DFT results

Sr2ZrTiO6 (space group P4/mmm) by rigid-ion Morse (force field) -> atomic volume 13 Å^3/atom
Ag$_{6}$Al$_{5}$GaO$_{12}$ (space group P$\bar{3}$1m, #162) by MACE-MPA-0 (machine-learned potential) -> wavenumber of the lowest-lying optical phonon at the Brillouin zone centre (negative if imaginary) 60.79 cm-1
Tl2ClI (space group R-3m) by r2SCAN -> theoretical E$_{g}$ 2.5 eV
ferroelectric LN (space group R3c, #161) by LDA -> wavenumber of the lowest-lying optical phonon at the Brillouin zone centre (negative if imaginary) 153.2 cm-1
Hf$_{3}$Ti$_{2}$Ga$_{3}$ (space group P6$_{3}$/mcm, #193) by BLYP -> electronic density of states near the Fermi level (within about 0.4 eV) 0.879 states/eV per atom, degree of spin polarisation around E$_{F}$ -4.30 %, maximum local spin moment 0.251 μ_B
NaTl-type lithium aluminide, ε = +3% along [001], all other strain components zero by PBE+D3(BJ) -> wavenumber of the lowest-lying optical phonon at the Brillouin zone centre (negative if imaginary) 274.9 cm-1
NbW$_{2}$Mo$_{3}$C$_{6}$ (space group P3m1, #156), +3% uniaxial strain parallel to [11$\bar{2}$0] by MACE-MPA-0 (machine-learned potential) -> energy relative to the unstrained structure 13.01 meV atom⁻¹, axial stress under uniaxial loading (tensile positive) 13.11 GPa
SiGe (space group Pmma, #51) by PBE -> atomic volume 22 Å^3/atom